Calculated properties

- ScInCu2O4 (space group P-3m1, #164): r2SCAN V/N 13 Å^3/atom
- OsBe3Mn4Ti8 (space group Pm-3m, #221): PBE V/N 13 Å^3/atom